At the r²SCAN level, IrOF4 (space group P-1) shows a calculated Eg (direct) of 0.87 eV.
According to HSE, Al3Mg3N5 (space group #1) has a calculated Eg (direct) of 3.67 eV, a ρ of 3.02 g cm⁻³ and an energy relative to competing phases of 42 meV/atom. In experiments on Al3Mg3N5 (hexagonal), the density is 3.05 g/cm³.
According to HSE, T′-neodymium cuprate (remark: 4f levels left out) has a calculated Eg (direct) of 2.81 eV.
According to HSE, RbAgNO3F (space group #34) has a calculated Eg (direct) of 3.68 eV.